{"compound": "thermal ALD of Co on Co(0001) from Co(tmeda)Cl2, then O2, then NH3", "system": "doses: 10 Pa for 2 s then 100 Pa for 10 s then 100 Pa for 10 s, with 5 s purges, tmeda: tetramethylethylenediamine", "method": "a mean-field microkinetic model on optB88-vdW//rev-vdW-DF2 (worse than guessing on published processes)", "remark": "this model missed its lab check; depends on steps whose barriers are unknown; the model has no sink for the precursor's carbon, so any that stays limits growth; no growth of Co, with solid Co3O4 favoured; that may be false, as this functional puts deposition too far uphill", "net Co growth per cycle (300 °C) [atoms/nm²]": 0.00}
{"compound": "three-step thermal ALD of CoSi2 with Co2(CO)8, Si2Cl6 and H2 pulses, in that order, on CoSi2(110) with mixed Co–Si termination", "system": "doses: 10 Pa for 2 s then 100 Pa for 10 s then 100 Pa for 10 s, with 5 s purges", "method": "a mean-field microkinetic model on r2SCAN+rVV10//rev-vdW-DF2 (worse than guessing on published processes)", "remark": "this model missed its lab check; growth from the precursor alone may be false; the model has no sink for the precursor's carbon, so any that stays limits growth; unlimited, CVD-like growth from an endless supply of gas, off the film's composition, with solid C favoured", "net Co growth per cycle (300 °C) [atoms/nm²]": 7.8, "net Si growth per cycle (300 °C) [atoms/nm²]": 0.00, "net Co growth per cycle (400 °C) [atoms/nm²]": 71, "net Si growth per cycle (400 °C) [atoms/nm²]": 0.053}